In the lab, InSb (F-43m) shows a Knoop hardness of 220 kgf/mm² (25 g load, orientation-dependent), a longitudinal speed of sound of 3.8 km/s, a transverse speed of sound of 1.91 km/s (293 K) and a Debye temperature of 203 K (referred to 0 K). DFT (PBEsol) predicts that zinc-blende InSb (space group F-43m) has a Vickers hardness (empirical estimate) of 3.037 GPa, a longitudinal speed of sound in a polycrystal of 3.500 km/s, a transverse speed of sound in a polycrystal of 1.884 km/s and an elastic Debye temperature of 192.1 K.
As measured, GaSb (F-43m) has a Knoop hardness of 4.48 GPa (sphalerite, varies by 0.27 GPa with indenter orientation), a longitudinal speed of sound of 4.3 km/s, a transverse speed of sound of 2.52 km/s and a Debye temperature of 265 K. DFT (PBE) gives zinc-blende GaSb (space group F-43m) a Vickers hardness (empirical estimate) of 4.359 GPa, a longitudinal speed of sound in a polycrystal of 3.986 km/s, a transverse speed of sound in a polycrystal of 2.333 km/s and an elastic Debye temperature of 247.9 K.